First-principles data

La2ScCrS6 in P21/c, at 600 K by r2SCAN → frequency below which heat is carried in 100 nm grains (50%) 53 cm-1, frequency below which heat is carried in 100 nm grains (90%) 224 cm-1
MnSrO2I in Cmcm, T = 600 K by r2SCAN+U → frequency below which heat is carried in 100 nm grains (50%) 158 cm-1, frequency below which heat is carried in 100 nm grains (90%) 529 cm-1
CdAlBiTe in R3m, at 600 K by r2SCAN+rVV10 → frequency below which heat is carried in 100 nm grains (50%) 40 cm-1, frequency below which heat is carried in 100 nm grains (90%) 83 cm-1
ordered Ga0.75Al0.25Se in P6_3mc, T = 300 K by r2SCAN+rVV10 → frequency below which heat is carried in 100 nm grains (50%) 70 cm-1, frequency below which heat is carried in 100 nm grains (90%) 113 cm-1
defect chalcopyrite cadmium gallium selenide, T = 600 K by r2SCAN+rVV10 → frequency below which heat is carried in 100 nm grains (50%) 38 cm-1, frequency below which heat is carried in 100 nm grains (90%) 76 cm-1
Ga3PSe3 in Pmn21, at 300 K by r2SCAN → frequency below which heat is carried in 100 nm grains (50%) 62 cm-1, frequency below which heat is carried in 100 nm grains (90%) 126 cm-1
herderite (CaBePO4F), T = 600 K by r2SCAN → frequency below which heat is carried in 100 nm grains (50%) 94 cm-1, frequency below which heat is carried in 100 nm grains (90%) 496 cm-1
Fe4NiZnO8 in R3m, T = 600 K by r2SCAN+U → frequency below which heat is carried in 100 nm grains (50%) 90 cm-1, frequency below which heat is carried in 100 nm grains (90%) 291 cm-1
Ba3Sc2Bi4 in C2/m, at 300 K by r2SCAN+rVV10 → frequency below which heat is carried in 100 nm grains (50%) 39 cm-1, frequency below which heat is carried in 100 nm grains (90%) 173 cm-1
MnCo3Te4 in P-43m, T = 300 K by r2SCAN → frequency below which heat is carried in 100 nm grains (50%) 39 cm-1, frequency below which heat is carried in 100 nm grains (90%) 83 cm-1
Cu2MgO4 in I41/a, at 600 K by r2SCAN → frequency below which heat is carried in 100 nm grains (50%) 92 cm-1, frequency below which heat is carried in 100 nm grains (90%) 398 cm-1
Mg2MoO7Se in P2_1, T = 600 K by r2SCAN → frequency below which heat is carried in 100 nm grains (50%) 51 cm-1, frequency below which heat is carried in 100 nm grains (90%) 354 cm-1